Simulation summary

YTlSe3 in R3m / MACE-MPA-0+D3(BJ) (machine-learned potential) / bulk modulus: 37 GPa
CdTiTeO6 in P312, on the lattice of MgTiTeO6 / r2SCAN / static permittivity: 14.8
rhombohedral KRhF6 in R-3 / HSE06 / net moment: 0.25 μB/atom
Sn2PbGeSe8 in P2/m, +3% shear strain between [100] and [010] / SCAN+rVV10 / density of states within about 0.4 eV of the Fermi level: 0.500 states/eV per atom
cubic ScPt2Pb in Fm-3m, cell parameters taken from ScCo2Pb / r2SCAN / calculated band gap: 0.00 eV
orthorhombic AgAuIn2 in Amm2, cell parameters taken from AgZnIn2 / optB88-vdW / density of states within about 0.2 eV of the Fermi level: 0.348 states/eV per atom
wurtzite-derived Zn2PN3, -1% [100] uniaxial strain / r2SCAN / volume: 10.4 Å³/atom
CaMnAs in P4/nmm / HSE06+D3(BJ) (remark: doubtful; without LO-TO splitting) / top optical phonon: 243 cm-1